(0 0 1)-oriented Nb$_2$VC$_2$ surface (space group No. 12), d$_{slab}$ = 16.5 Å by r²SCAN+D3(BJ)-ATM+SOC -> density of states within about 0.2 eV of the Fermi level 0.532 states/eV per atom
(11-20)-oriented W$_3$MoC$_4$ surface (space group No. 187), d$_{slab}$ = 7.2 Å by PBEsol (remark: doubtful) -> density of states within about 0.2 eV of the Fermi level 0.380 states/eV per atom
(10-10)-oriented TaAu$_5$ surface (space group No. 189), d$_{slab}$ = 4.3 Å by HSE12s -> density of states within about 0.2 eV of the Fermi level 0.711 states/eV per atom
(11-20)-oriented BaAgZn$_2$ surface (space group No. 166), d$_{slab}$ = 9.0 Å by HSE06 -> density of states within about 0.2 eV of the Fermi level 0.519 states/eV per atom
(1 0 0)-oriented Cu$_2$AlTeSe$_2$ surface (space group No. 36), d$_{slab}$ = 17.7 Å by r2SCAN -> density of states within about 0.2 eV of the Fermi level 0.610 states/eV per atom
(0 0 1)-oriented Ca$_2$W$_2$N$_5$ surface (space group No. 12), d$_{slab}$ = 11.4 Å by rMS-RPBEl -> density of states within about 0.2 eV of the Fermi level 0.239 states/eV per atom
CaY3Bi4 (space group P2/c), (110) surface, 11.2 Å film by PBEsol (remark: doubtful) -> density of states within about 0.2 eV of the Fermi level 0.634 states/eV per atom
Zr6MoAg (space group C2/m), (100) surface, 7.0 Å film by PBEsol -> density of states within about 0.2 eV of the Fermi level 1.219 states/eV per atom
ZrMnGe, (001) slab, approximately 14 Å thick, indexed in the ordered unit cell, with Hf on the outermost Zr sites by HSEsol -> density of states within about 0.2 eV of the Fermi level 0.391 states/eV per atom, spin polarisation near the Fermi level -27.60 %, largest spin moment on one atom 3.232 μB
(1 1 0)-oriented TiPd surface (space group No. 123), d$_{slab}$ = 9.9 Å by SCAN+rVV10 -> density of states within about 0.2 eV of the Fermi level 1.453 states/eV per atom
Ni$_5$Ge (space group No. 65) by PBEsol+SOC -> density of states within about 0.2 eV of the Fermi level 1.280 states/eV per atom, largest spin moment on one atom 0.132 μB, largest orbital moment on one atom, in size 0.012 μB
(1 0 0)-oriented RuFeSi surface (space group No. 63), d$_{slab}$ = 7.6 Å by HSE06 -> density of states within about 0.2 eV of the Fermi level 0.260 states/eV per atom, spin polarisation near the Fermi level 22.87 %, largest spin moment on one atom 3.258 μB
BaAu$_3$Si (space group No. 107) by PBEsol -> density of states within about 0.2 eV of the Fermi level 0.400 states/eV per atom
LaMnFeSi$_2$ (space group No. 119) by HSEsol -> density of states within about 0.2 eV of the Fermi level 0.341 states/eV per atom, spin polarisation near the Fermi level -33.25 %, largest spin moment on one atom 3.927 μB
MnPt$_2$Cu$_6$ (space group No. 12) by HSE06 (remark: not the ground state) -> density of states within about 0.2 eV of the Fermi level 0.249 states/eV per atom, spin polarisation near the Fermi level -5.16 %, largest spin moment on one atom 4.264 μB
(1 0 1)-oriented Ti$_4$CrGe$_3$ surface (space group No. 140), d$_{slab}$ = 8.8 Å by HSE12s -> density of states within about 0.2 eV of the Fermi level 0.561 states/eV per atom
OsAl, (110) slab, ~11 Å thick, outermost Os replaced by Fe by PBEsol -> density of states within about 0.2 eV of the Fermi level 0.844 states/eV per atom, spin polarisation near the Fermi level -30.37 %, largest spin moment on one atom 2.335 μB
TiCr3Te8 (space group R-3m), sheet, 1 layer by rev-vdW-DF2 -> density of states within about 0.2 eV of the Fermi level 0.488 states/eV per atom, spin polarisation near the Fermi level 51.03 %, largest spin moment on one atom 2.662 μB
(10-11)-oriented V$_6$Fe$_7$ surface (space group No. 166), d$_{slab}$ = 11.8 Å by SOGGA (remark: doubtful) -> density of states within about 0.2 eV of the Fermi level 1.433 states/eV per atom, spin polarisation near the Fermi level -11.01 %, largest spin moment on one atom 2.761 μB
MnAu$_3$, (0001) slab, ~9 Å thick, outermost Au replaced by Pt by PBEsol (remark: doubtful) -> density of states within about 0.2 eV of the Fermi level 0.403 states/eV per atom, spin polarisation near the Fermi level 12.53 %
(10-10)-oriented PtAs surface (space group No. 194), d$_{slab}$ = 13.4 Å by r2SCAN -> density of states within about 0.2 eV of the Fermi level 0.466 states/eV per atom
La2NTe (space group P4/nmm), (001) surface, 9.3 Å film by WC -> density of states within about 0.2 eV of the Fermi level 0.464 states/eV per atom
SrRuSb2 (space group P4/nmm), (100) surface, 8.7 Å film by v2-sregTM -> density of states within about 0.2 eV of the Fermi level 0.896 states/eV per atom
(1 0 0)-oriented PuMn$_2$Si$_2$ surface (space group No. 139), d$_{slab}$ = 7.6 Å by PBEsol+SOC -> density of states within about 0.2 eV of the Fermi level 1.604 states/eV per atom, largest spin moment on one atom 4.715 μB, largest orbital moment on one atom, in size 2.841 μB